Crystal; Symmetry; Case; Method; Remark; Result
RhAuCd2In2; P4mm; (3,3) superlattice; DFT (PBEsol); -; formation energy from the elements -0.15 eV/atom
NbGeO4; Cmmm; 1 + 1 superlattice; DFT (PBEsol); -; atomic volume 10.6 Å³ per atom
Cd2Ti4SiC; P2/m; (1,1) superlattice; PET-OMAD-S (machine-learned potential); -; atomic volume 16.6 Å³ per atom
Ni5CuSb2; R-3m; -; DFT-LDA; -; calculated bandgap energy 0.00 eV
Zr2TaBi; P4/mmm; -; RPA@r2SCAN; -; formation energy from the elements -0.21 eV/atom
ordered Mo0.5W0.5FePt2; P4/mmm; (2,2) superlattice; HISS; -; magnetic moment 0.87 μB/atom
ordered Hf0.5Ti0.5Cl3; P-31m; -; r2SCAN+D3(BJ); -; "crystallographic density D_x 3.686 g cm⁻³; mean NN distance 2.451 Å; lattice parameter a 6.247 Å; lattice parameter c 5.851 Å; avg. distance from Cl to its 2 NNs 2.460 Å"
ScInTe2; P-3m1; (1,1) superlattice; HSE06 hybrid DFT; -; DOS near E_F (about ±0.4 eV) 0.094 states/eV per atom
ordered Sn0.5Si0.5O2; I4_1/a; -; AM05; -; atomic volume 9.9 Å³ per atom
TiNb4In; Amm2; -; PET-OMat-S (machine-learned potential); -; formation energy from the elements 0.04 eV/atom
NbSeS; P-3m1; 4 + 4 superlattice; r2SCAN+D3(BJ); -; "crystallographic density D_x 5.496 g cm⁻³; mean NN distance 2.524 Å; lattice parameter a 3.421 Å; lattice parameter c 24.32 Å; avg. distance from Se to its 3 NNs 2.592 Å; avg. distance from S to its 3 NNs 2.477 Å"
LaCoGe2Si; I4mm; -; HISS+SOC; -; DOS near E_F (about ±0.4 eV) 0.255 states/eV per atom
Sr2CeZrN4; P2/m; (1,1) superlattice; PET-OMat-S+D3(BJ) (machine-learned potential); -; atomic volume 15.6 Å³ per atom
ordered SrMg0.5Zn0.5PF; P-4m2; (1,1) superlattice; PET-MAD-S 1.6+D3(BJ) (machine-learned potential); -; atomic volume 18.5 Å³ per atom
ordered Hf0.5Zr0.5NiCuAl; P-3m1; (2,2) superlattice; PET-OMat-S (machine-learned potential); -; "C44 60.76 GPa; ν (Hill average) 0.296; polycrystalline longitudinal sound velocity 5.288 km s⁻¹; S-wave velocity of the polycrystalline material 2.848 km s⁻¹; θ_D from the mean sound velocity 384.4 K"
MnFeIr4Co2; Pmmm; (1,1) superlattice; DFT (PBEsol); -; "DOS near E_F (about ±0.4 eV) 1.212 states/eV per atom; spin polarisation near the Fermi level 21.61 %; highest spin moment of any atom 2.285 μ_B; orbital contribution to the magnetic moment of the most magnetic element 0.051 μ_B; Hill-averaged shear modulus G_H 186.9 GPa; aggregate Young's modulus Y (VRH) 464.0 GPa"
B19 TiAu; Pmma; -; WC; -; magnetic moment 0.27 μB/atom
ZnCdTaN3; Cm; (2,2) superlattice; DFT-LDA; doubtful: it includes the strain energy of another functional's geometry; formation energy from the elements -0.80 eV/atom
alpha-Ta2C; P-3m1; -; DFT (PBEsol); -; "C33 522.4 GPa; C44 137.6 GPa; ν (Hill average) 0.269; polycrystalline longitudinal sound velocity 5.571 km s⁻¹; S-wave velocity of the polycrystalline material 3.132 km s⁻¹; θ_D from the mean sound velocity 434.6 K"
ScWFe; Imma; -; BLYP; -; magnetic moment 0.16 μB/atom
ordered GaAs0.5P0.5; Pmc2_1; (1,1) superlattice; HSE03; -; electron effective mass 0.17 m₀
WMoRuRh; P4mm; (3,3) superlattice; DFT (PBEsol); -; DOS near E_F (about ±0.4 eV) 0.783 states/eV per atom
Cu2C2N2SeS; P3m1; 1 + 1 superlattice; MACE-MPA-0 (machine-learned potential); -; compression modulus 46 GPa
TaNbB3; Amm2; (1,1) superlattice; r2SCAN meta-GGA; -; "crystallographic density D_x 10.15 g cm⁻³; mean NN distance 2.046 Å; lattice parameter a 3.121 Å; length of lattice vector b 3.302 Å; lattice parameter c 19.45 Å; avg. distance from Nb to its 7 NNs 2.422 Å"
MoPd2; I4/mmm; -; EAM (force field); -; "Hill-averaged shear modulus G_H 28.53 GPa; aggregate Young's modulus Y (VRH) 80.07 GPa; C11 191.2 GPa; C12 90.78 GPa; C13 130.8 GPa; C33 152.9 GPa"
Os2MnCoSn8; P422; (1,1) superlattice; DFT (PBEsol); -; "DOS near E_F (about ±0.4 eV) 0.614 states/eV per atom; spin polarisation near the Fermi level -17.82 %; highest spin moment of any atom 2.778 μ_B"
AgRhCo; Pmm2; -; PET-OMat-S (machine-learned potential); -; "Hill-averaged shear modulus G_H 50.77 GPa; aggregate Young's modulus Y (VRH) 133.8 GPa; Γ-point frequency of the computational cell's topmost phonon branch 228.4 cm⁻¹; ν (Hill average) 0.318; polycrystalline longitudinal sound velocity 4.308 km s⁻¹; S-wave velocity of the polycrystalline material 2.227 km s⁻¹"
lanthanum(III) selenide (La2Se3); P2_1/m; -; TPSSh; -; median energy of optical transitions 5.158 eV
MnPtSe2S2; P2/m; 4 + 4 superlattice; rev-vdW-DF2; -; atomic volume 19.2 Å³ per atom
TaTiSi2; P2_1/m; (4,4) superlattice; r2SCAN meta-GGA; -; DOS near E_F (about ±0.4 eV) 0.472 states/eV per atom
ordered Ta2.5Nb2.5Ru; P2/c; (2,2) superlattice; SCAN+rVV10; -; DOS near E_F (about ±0.4 eV) 0.711 states/eV per atom
HfMn2As2; I4/mmm; -; vdW-DF-cx; -; DOS near E_F (about ±0.4 eV) 0.815 states/eV per atom